DFT results

[r2SCAN] trigonal Zr8N9 (space group P-3m1), (0001) slab: γ_surf = 0.45 J/m²